Calculated properties

We ran SevenNet-0 (machine-learned potential) on VSn2PtS7Te (space group Cm) and found that its ΔHf is -0.45 eV atom⁻¹.
When the TiV2C2 (11-20) surface (space group R-3m) (8.8 Å thick) is calculated with DFT-HSE06, the work function is 3.33 eV.
When CuAlSeS (space group Cc) is calculated with PBEsol+D3(BJ), the electron effective mass m* is 0.17 m₀.
We ran DFT-r2SCAN on the Bi_Se defect in ordered HgS0.5Se0.5 (space group I-42d) (site fraction 1/10) and found that its unit-cell parameter a is 6.089 Å, its lattice constant c is 12.12 Å, its average distance from the impurity site to the 4 nearest atoms is 2.793 Å and its per-atom volume change ΔV/V0 is 1.298 %.
When Ga5AlPSb5 (space group P1) is calculated with DFT-HSE06, the computed maximum bandgap in the neighbourhood of the Fermi energy is 0.293 eV and the computed HOMO-LUMO gap is 0.293 eV.
When the La_Hf defect in Hf2Ge (space group I4/mcm) (site fraction 1/16) is calculated with DFT-r2SCAN, the density of states within about 0.4 eV of the Fermi energy is 0.455 states/eV per atom.
Experimentally, undoped CdSnAs2 (chalcopyrite, I-42d) has a band gap of 0.26 eV (0 K). We ran DFT-HSE06 on the Zr_Sn defect in chalcopyrite cadmium tin arsenide (12.5% Zr substitution) and found that its computed maximum bandgap in the neighbourhood of the Fermi energy is 0.753 eV and its computed HOMO-LUMO gap is 0.753 eV.
When the V_N[0] defect (next to 1 Ti and 5 Zr) in ordered Zr0.75Ti0.25N (space group I4/mmm) (32 atoms per supercell) is calculated with DFT-r2SCAN, the density of states within about 0.4 eV of the Fermi energy is 0.382 states/eV per atom.
We ran PET-OMat-S (machine-learned potential) on PbTe2 (space group Pnnm) and found that its volume per atom is 40.1 Å3/atom.
We ran DFT-PBEsol on the PdAu3Sn6 (001) surface (space group P2_1/c) (19.2 Å thick) (remark: doubtful: the cells may differ in a second way, such as a distortion that only some of them made, so their differences needn't come from the stated change) and found that its surface energy σ is 0.81 J m⁻².
When the V_Pb[0] defect in MgPb2SnSe4 (space group P-1) (32 atoms per supercell) is calculated with HSEsol, the computed maximum bandgap in the neighbourhood of the Fermi energy is 0.502 eV and the computed HOMO-LUMO gap is 0.502 eV.
When the S_Se defect (site 1 of 4) in GeSb4Se7 (space group P-3m1) (site fraction 1/21) is calculated with r2SCAN+rVV10, the unit-cell parameter a is 4.012 Å, the lattice constant c is 22.53 Å, the average distance from the impurity site to the 6 nearest atoms is 2.936 Å and the per-atom volume change ΔV/V0 is -0.436 %.